Simulation summary

Task: estimate the rev-vdW-DF2 result for the band of the bend of OH bonded to Sn (mixed with the Si-O stretch of OH bonded to Si; motion of the slab's own bonds; the higher in wavenumber of 2 such; one mode per cell) at the reacting site before the step Sn-O-H* + HfCl4 → Sn-O-HfCl3* + HCl (earlier: SnCl4 binds at O-H and loses Cl as HCl, then H2O replaces the grafted group's Cl with OH, releasing HCl (three times)) on α-cristobalite SiO2(101) with 4.9 single silanols per nm² (1.6 nm² cell) (remark: such values missed their lab check in r2SCAN+rVV10).
Answer: harmonic wavenumber 967 cm-1